Formula & Symmetry & Case & Method & Remark & Formation energy per atom [eV atom⁻¹] \\
\hline
Mn2AuC & R-3m & - & PET-OMat-S (machine-learned potential) & - & -0.1 \\
InGa5As3Sb3 & Cm & - & PET-OMat-S (machine-learned potential) & - & -0.2 \\
NaTaOCl4 & C2/m & two-dimensional structure, 1-layer & r2SCAN+rVV10 & - & -2.0 \\
Ba2Sc2Cu2Te3Se3 & Cm & - & BEEF-vdW & doubtful: it includes the strain energy of another functional's geometry & -1.3 \\